Formula & Symmetry & Case & Method & Remark & Result \\
\hline
aluminium nitride (AlN) & - & $\mathrm{Ga_{Al}}$–$\mathrm{H_{i}}$, charge -1, atom: Ga with 4 N at 1.94 to 1.96 Å, part of the defect & r2SCAN meta-GGA & - & QTAIM atomic charge of Ga in the ground state 1.59 e \\
α-cristobalite SiO2(101) with 4.9 single silanols per nm² & - & etch step (*O)3SiF + HCl(g) + H2O(g) → (*O)2SiClF + *OH + H2O(g) (HCl breaking the Si-O back bond, with H2O as the proton's relay), 1.63 nm² cell & rev-vdW-DF2//r²SCAN+rVV10 & r2SCAN+rVV10 missed its lab check on barriers & transition-state energy minus the sum of the isolated reactant energies 0.55 eV; backward activation energy E$_{a}$,b (adsorbed products as reference) 0.23 eV \\
h-BN-like GaN with 41.7% Sc substitution on the cation sublattice, layers constrained to be planar & - & clamped to the wurtzite phase's (0001) plane at -1% biaxial strain, one quasi-random Ga28Sc20N48 cell & r2SCAN meta-GGA & not checked against measurements & film energy relative to the wurtzite-type film 325.9 meV per formula unit \\
freestanding (100)-oriented Hf$_{0.5}$Zr$_{0.5}$O$_{2}$ thin film 6 cation layers thick, cut from the ferroelectric orthorhombic Pca2_1 phase & - & polar axis c, Hf and Zr in alternate planes, with 2 H2O taken up on each face per 26 Å² cell & one-shot HSE06 on r²SCAN+rVV10 orbitals and geometries & this method missed its lab check; sensitive to the arrangement of H; the k-mesh can miss a band edge & bulk-based ionization potential (IP) of the positive polar face 6.83 eV; depth of the bulk valence band maximum below the vacuum level of the negative polar face 6.75 eV \\
AlH2(N(CH3)2) adsorbed on Al-terminated γ-TiAl(110) & - & - & optB88-vdW//rev-vdW-DF2 & the same calculation in rev-vdW-DF2 missed its lab check on binding energies & G$_{ads}$ (harmonic), 10 Pa, 200 °C -0.86 eV; G$_{ads}$ (harmonic), 10 Pa, 300 °C -0.58 eV; G$_{ads}$ (harmonic), 10 Pa, 400 °C -0.30 eV \\
La7Pt3 & P63mc & r2SCAN structure & PBEsol + Boltzmann transport with a constant mean free path & not checked against measurements & transverse orbital magnetoresistance ratio averaged over three axes for field times mean free path of 100 T nm 5.7 %; transverse orbital magnetoresistance ratio averaged over three axes for field times mean free path of 1000 T nm 130 %; three-axis-averaged longitudinal orbital magnetoresistance at Bλ = 100 T·nm 2.6 %; three-axis-averaged longitudinal orbital magnetoresistance at Bλ = 1000 T·nm 36 % \\
iridium dioxide (IrO$_{2}$) & P4$_{2}$/mnm, No. 136 & $\mathrm{Al_{O}}$ defect & optB86b-vdW on r²SCAN geometries & not checked against measurements & defect formation energy of dissolved Al, chemical potentials set by bulk Al and O$_{2}$ 2.35 eV \\
Hf_ad on free-standing ML 2H-MoSe$_{2}$ & - & - & HSE06 hybrid DFT & the same atoms are lower as another defect; not checked against measurements & binding energy of the free neutral atom to the sheet (positive if bound) 1.74 eV \\
gas-phase dissociation HfMeF2 → HfMeF + F & - & - & r²SCAN-D4//ωB97X-D3(BJ) & not checked against measurements; the spin-orbit correction may lower a closed shell slightly too much & BDE at 0 K 7.02 eV \\
alpha-germanium monoselenide & Pnma, No. 62 & $\mathrm{Cl_{i}}$ defect & r²SCAN+rVV10 & the guest may have taken a host atom's site; this charge state isn't settled & nearest-neighbour Cl–Ge distance, charge state +3 2.48 Å; nearest-neighbour Cl–Ge distance, charge state +1 2.47 Å \\
the reaction Al(Me-amd)(C2H5)* → Al(C2H5)* + Me-amd* on Al/Ni-terminated NiAl(110) & - & Me-amd: N,N'-dimethylacetamidinate & rev-vdW-DF2 & this method missed its lab check; DFT didn't follow the whole path & reaction barrier measured from the adsorbed reactant 0.58 eV \\
amorphous phase of In-Ga-Zn-O with 3:1:2 cation stoichiometry & - & In atom (bonded to 6 O; 3.46 Å from the defect) at an O vacancy holding one H (charge -1; as H on metal; the missing O was bonded to 3 In and 1 Zn; nearest metals Zn at 1.7 Å, In at 2.1 Å, In at 2.4 Å, In at 2.5 Å and In at 3.5 Å) & LAK on r²SCAN geometries & such values missed their lab check, which had only other elements; a learned potential made the glass; it may ionize in a larger cell; metals trap two of the electrons, and in HSE06 such forms are almost never as stable as charge +1 & ¹¹⁵In quadrupolar coupling constant C_Q 244 MHz \\
model ruthenium native oxide, disordered RuO$_{2}$ on Ru(0001), OH density 3.8 per nm² & - & reaction O-H* + TiCl4 → O-TiCl3* + HCl, 1.57 nm² cell & RPBE//r²SCAN+rVV10 & not checked against measurements; a structure isn't fully relaxed; its electronic state is in doubt; one patch of a glass that a learned potential made; other bonds change too & reaction energy to the adsorbed products, relative to the separated reactants 1.01 eV; reaction energy to the fully separated products, referenced to the separated reactants 0.89 eV \\
clean InN(10-10) surface & - & reaction B(C2H5)3(g) → B(C2H5)2* + C2H5* (dissociative adsorption; B(C2H5)2 goes to the N atom and C2H5 to the In atom) at two bonded surface atoms (bare In and bare N), 1.61 nm² cell & RPBE//r²SCAN+rVV10 & r2SCAN+rVV10 missed its lab check on barriers & surface reaction barrier from the adsorbed reactant, E$_{act}$ 0.38 eV; ΔE‡ measured from the infinitely separated reactants 0.36 eV; E$_{a}$,rev 1.61 eV \\
the reaction MoOF4(g) + 3 HCOOH(g) → Mo(s) + 3 CO2(g) + H2O(g) + 4 HF(g) & - & - & ωB97M(2) with measured sublimation enthalpies & the same calculation in ωB97M-V missed its lab check & ΔH$_{rxn}$(298 K) -0.28 eV \\
single Rh adatom at a B-type step on Rh(111) with 50% Sn in the edge row, at every other site & - & - & transition-state theory on RPBE with PBEsol's prefactor & the same calculation in r2SCAN+rVV10 missed its lab check on barriers; the adatom is metastable, as it's lower once it enters or rearranges the surface; the added element's arrangement is assumed; only a scale, as the barrier is under 3 kT & k$_{terrace}$ per path for hopping (T = 400 °C) 1.2e+11 s⁻¹ \\
splitting of chemisorbed SiCl$_{3}$F into adsorbed SiCl$_{3}$ and a fluorine adatom on Si-terminated WSi$_{2}$(112) with the tetragonal structure & - & - & RPBE//rev-vdW-DF2 & not checked against measurements & reaction energy with each species adsorbed separately -1.25 eV \\
amorphous-phase Si$_{2}$N$_{2}$O & - & reaction Si-O + H2 → Si-H + H-O of one molecule with one Si-O bond, at one 1.63 Å bond picked for a low transition state, with the attacked Si bonded to 3 O and 1 N, and the leaving O to 2 Si at an angle of 120° to the bond & r²SCAN+rVV10 & not checked against measurements; a learned potential made the glass & pre-reactive complex energy relative to the separated reactants (free molecule and empty glass) -0.12 eV \\
InGaZnO$_{4}$ (amorphous, low density, 5.24 g/cm³) & - & In atom (bonded to 5 O at 2.06 to 2.27 Å) (the higher in coupling of 2 such), defect-free, quenched sample 5 & r²SCAN with semicore states & such values missed their lab check, which had only other elements; a learned potential made the glass & ¹¹⁵In quadrupolar coupling constant C_Q 319 MHz \\
gas-phase dissociation AlMe2(iBu) → AlMe(iBu) + CH3 & - & - & B2GP-PLYP-D3(BJ)//ωB97X-D3(BJ) & not checked against measurements & BDE at 0 K 3.45 eV \\
non-polar orthorhombic HfO$_{2}$ (space group Pbcn) doped with 6.25 cat.% Yb and charge-balanced by oxygen vacancies on 1.56% of oxygen sites & - & stress-free, one quasi-random Hf30Yb2O63 cell & HSE06 on r²SCAN+rVV10 geometries & not checked against measurements; 4f levels left out & computed bandgap (counting any defect levels) 5.2 eV \\
perovskite-phase CaTiO$_{3}$ with 2 lanthanum substituted for calcium and 1 calcium vacancy for every 8 formula units & - & lowest arrangement found, stress-free, space group Pmm2 & DFT (PBEsol) & not checked against measurements & softest optical mode frequency at Γ (39 atoms per cell, LO-TO splitting not included) 56 1/cm; highest optic-mode wavenumber at the Brillouin-zone centre (cell of 39 atoms, LO–TO splitting omitted) 814 1/cm \\
bulk YF3 & Pnma & etch reaction YF3(s) + 3 CH4(g) → Y(CH3)3(g) + 3 HF(g) & ωB97M-V//r²SCAN+rVV10 & only r2SCAN+rVV10 has a lab check's verdict & ΔE$_{overall}$ per atom removed 13.02 eV \\
the gas-phase reaction Co(EtCp)2 → Co(cyclo[C(CH2)CHCHCHCH])(EtCp) + CH3 & - & - & RPBE//PBE0-D3(BJ) & not checked against measurements; a ground state's spin is unsure & reaction enthalpy Δ$_{r}$H at T = 298 K 187.9 kJ/mol \\